First-principles data

Pt(111) bearing 0.9 terrace Br per nm², etch step *Pt + *Br → PtBr(g) (the Pt is an adatom, and takes Br from the terrace), A = 1.07 nm² per surface cell by r2SCAN+rVV10 (remark: its electronic state is in doubt; the saddle may be that of another motion) -> Bader charge of the reacting Br atom at the transition state -0.27 e
Ir(111) bearing 1.0 terrace Br per nm², etch step *IrBr2 + *Br → IrBr3(g) (the Ir is an adatom, and takes Br from the terrace), A = 1.02 nm² per surface cell by r2SCAN+rVV10 -> Bader charge of the reacting Br atom at the transition state -0.29 e